DFT results

Crystal, Space group, System, Functional, Remark, Result, experimental value
Fe4AlGaO8, #216, -, PBEsol, -, ΔEf -1.64 eV per atom, -
Hf4CN2, #139, -, LDA, -, elastic stiffness constant C33 420.1 GPa; elastic stiffness constant C44 134.1 GPa; Poisson's ratio νH in the Hill approximation 0.272; longitudinal acoustic velocity (polycrystalline average) 5.483 km/s; aggregate shear-wave velocity VS 3.069 km/s; elastic-constant Debye temperature TD 432.6 K, -
Si4Ge3C, #215, -, PBEsol, -, ΔEf 0.22 eV per atom, -
Hf2TiC3, P-3m1, "neutral Ti vacancy, 24-atom cell, from the pure elements", PBE, -, ΔEf 8.91 eV, -
TaNb3Se16I2, I222, -, MACE-MPA-0 (machine-learned potential), -, atomic volume 28.7 A^3/atom, -
Ag7Au5In2Sn2, #121, -, PBEsol, -, density of electronic states g(E) within roughly 0.4 eV on either side of the Fermi level 0.304 states/eV per atom; ΔE_mix vs. P4/mmm Ag6InSn and P4/mmm Au6InSn -34.54 meV per atom, -
Ga3Al2P3As2, Cm, -, PET-MAD-S 1.6 (machine-learned potential), -, ΔEf -0.56 eV per atom, -
Sn2SiGeO8, #71, -, revPBE, doubtful: it includes the strain energy of another functional's geometry, ΔEf -1.58 eV per atom, -
1T-titanium diselenide, #164, "neutral H_i, 27-atom simulation cell", PBE+D3(BJ), -, maximum change in position of a host atom 0.142 Å, -
TaMoS2Se2, #187, "Cl_S, on 1 of 8 sublattice sites", PET-MAD-S 1.6 (machine-learned potential), doubtful: it includes the strain energy of another functional's geometry, substitutional energy -0.51 eV, -
Fe3Ni2, #12, -, PBE, -, density of electronic states g(E) within roughly 0.2 eV on either side of the Fermi level 1.007 states/eV per atom; spin polarisation near the Fermi level -58.58 %; maximum spin magnetic moment on a single atom 2.580 μB, "Fe0.6Ni0.4 (alloy, Fm-3m): ordered moment 2.44 μB (polycrystal, for Fe, 298 K, disordered, neutron scattering)"
Ba2TiPbO6, #99, "vanadium replacing titanium, on 1 of 4 sublattice sites", PBEsol, -, calculated widest gap in the density of states around EF 0.618 eV; calculated energy gap between occupied and unoccupied states 0.000 eV, -